[PBE] tetragonal La2InGe2 (P4/mbm, #127): formation energy = -0.77 eV/atom
[HSE06] cubic NaCaBi (F-43m, #216): formation energy = -0.77 eV/atom